DFT results

| crystal | space group | case | functional | result |
|---|---|---|---|---|
| Al2SSe2 | Imm2 | - | r²SCAN+D3(BJ) | lowest optical phonon frequency at Γ (imaginary shown as negative) 96.98 cm^-1; lattice thermal conductivity at 300 K, averaged over x, y and z 13.99 W m⁻¹ K⁻¹; average lattice thermal conductivity of the isotopically pure crystal at 300 K 14.68 W m⁻¹ K⁻¹ |
| hexagonal CuCaSb | P63/mmc, No. 194 | using the CaCuAs cell parameters | DFT-PBEsol | electronic DOS in a window of about ±0.2 eV centered on the Fermi energy 0.241 states/eV per atom |
| hexagonal molybdenum dinitride | P63/mmc, No. 194 | under an applied pressure of 5 GPa | DFT-HSE06 | theoretical direct gap Eg,dir 1.655 eV |
| orthorhombic PtMgO3 | Cmcm, No. 63 | - | DFT-PBEsol | lowest optical phonon frequency at Γ (imaginary shown as negative) 88.78 cm^-1; orientationally averaged electronic relative permittivity εr,∞ 7.101; n∞ (orientational average) 2.665 |